{"compound": "Ag2InGa2Sn3", "space_group": "C222, No. 21", "method": "SevenNet-l3i5 (machine-learned potential)", "remark": "doubtful: it relaxed to a cell whose proportions differ from the given one's by over 8%", "highest zone-centre vibration of the computed cell [cm⁻¹]": 119.2, "energy of mixing from Ag2In3Sn3 and Ag2Ga3Sn3 in the C222 structure [meV/atom]": -6.680}
{"compound": "Ir2PtGe4", "space_group": "C2/m", "system": "(001) surface, 16.9 Å film", "method": "r2SCAN meta-GGA", "calculated band gap [eV]": 0.00}